## RuAl (Pm-3m), dissolved Ir, rich limits set by the pure elements or spontaneous vacancies, ignoring other compounds
RPBE on r²SCAN geometries results
remark: the same calculation in r2SCAN missed its lab check; this route is in doubt
equilibrium activation energy of diffusion by Al vacancies, from its most stable site (Ru-rich): 6.60 eV
equilibrium activation energy of diffusion by Al vacancies, from its most stable site (Al-rich): 10.41 eV

## NbAl3 (I4/mmm, #139), potassium impurity atoms dissolved, rich limits set by the pure elements or spontaneous vacancies, ignoring other compounds
PBEsol on r²SCAN geometries results
remark: the same calculation in r2SCAN missed its lab check; this route is in doubt
equilibrium activation energy of diffusion by Al vacancies, from its most stable site (Nb-rich): 3.26 eV
equilibrium activation energy of diffusion by Al vacancies, from its most stable site (Al-rich): 5.55 eV

## ScAl (Pm-3m), dissolved Be, rich limits set by the pure elements or spontaneous vacancies, ignoring other compounds
DFT-r2SCAN results
remark: this method missed its lab check; this route is in doubt
equilibrium activation energy of diffusion by Al vacancies, from its most stable site (Sc-rich): 3.27 eV
equilibrium activation energy of diffusion by Al vacancies, from its most stable site (Al-rich): 4.30 eV

## TiAl3 (I4/mmm), dissolved Re, rich limits set by the pure elements or spontaneous vacancies, ignoring other compounds
RPBE on r²SCAN geometries results
remark: the same calculation in r2SCAN missed its lab check; this route is in doubt
equilibrium activation energy of diffusion by Al vacancies, from its most stable site (Ti-rich): 2.62 eV
equilibrium activation energy of diffusion by Al vacancies, from its most stable site (Al-rich): 5.01 eV

## PtAl2 (Fm-3m, #225), titanium impurity atoms dissolved, rich limits set by the pure elements or spontaneous vacancies, ignoring other compounds
DFT-r2SCAN results
remark: this method missed its lab check
equilibrium activation energy of diffusion by Al vacancies, from its most stable site (Pt-rich): 2.07 eV
equilibrium activation energy of diffusion by Al vacancies, from its most stable site (Al-rich): 3.52 eV

## AuAl2 (Fm-3m), dissolved Sn, rich limits set by the pure elements or spontaneous vacancies, ignoring other compounds
DFT-r2SCAN results
remark: this method missed its lab check
equilibrium activation energy of diffusion by Al vacancies, from its most stable site (Au-rich): 1.97 eV
equilibrium activation energy of diffusion by Al vacancies, from its most stable site (Al-rich): 3.04 eV